{"compound": "PdNiGe2", "space_group": "P21/m", "system": "(010) surface, 3.5 Å film", "method": "HISS", "DOS within ~0.2 eV of E_F [states/eV per atom]": 0.300}
{"compound": "Hf2ZrNi", "space_group": "P4/mmm", "system": "(110) surface, 8.9 Å film", "method": "HSE12", "DOS within ~0.2 eV of E_F [states/eV per atom]": 0.606}